* Hf4SnAsN2 [P-6m2]: DFT (LDA) (remark: doubtful) DOS near E_F (about ±0.4 eV) 0.380 states/eV per atom
* Ge2HfNi2 [I4/mmm], Ni-site Cu, x_Cu = 25%: hybrid DFT (HSE06) DOS near E_F (about ±0.4 eV) 0.316 states/eV per atom
* O6Sr2TaZr [P-1], neutral vacancy on the O sublattice (site 1 of 3), 30-atom cell, μ_i = μ_i(pure element): DFT (PBEsol) formation enthalpy 6.52 eV
* AuCuZr [P-6m2], Au-site Pd, x_Pd = 16.7%: r2SCAN+rVV10 DOS near E_F (about ±0.4 eV) 0.644 states/eV per atom
* (110)-oriented Ag2InY3 surface [P4/mmm], 5.1 Å thin film: r2SCAN+SOC workfunction 3.39 eV
* Al3Ti2 [I4/mmm]: EAM (force field) (remark: doubtful: it relaxed to a cell whose proportions differ from the given one's by over 8%) lowest zone-center optical phonon frequency (negative if imaginary) 140.0 cm^-1
* InPt2Ti2 [P4/mbm]: vdW-DF-C09 DOS near E_F (about ±0.2 eV) 0.678 states/eV per atom
* MgZn7S7Te [P1], neutral Zn vacancy (site 3 of 7), 32-atom cell, from the pure elements: hybrid DFT (HSE06) (remark: doubtful: it includes the strain energy of another functional's geometry) formation enthalpy 2.62 eV
* AgCu2Se4Sn [I-42m], Sn-site Mn, 1 in every 4 substituted: DFT (PBEsol) DOS near E_F (about ±0.4 eV) 0.514 states/eV per atom, spin polarization near the Fermi level 5.81 %, total spin moment m_s of the cell 2.196 μ_B, largest atomic spin magnetic moment 2.872 μ_B
* AlGeY [I4/mmm], neutral vacancy on the Y sublattice, 30-atom supercell: mTASK DOS near E_F (about ±0.4 eV) 0.306 states/eV per atom
* Sr4Ca3Au2 [C2/m], (010) surface, 4.1 Å film: DFT (r2SCAN) (remark: doubtful) DOS near E_F (about ±0.2 eV) 0.541 states/eV per atom
* (010)-oriented Cu2MgSe3SiTe surface [Cm], 4.1 Å thin film: optPBE-vdW E_vac − E_CBM 3.98 eV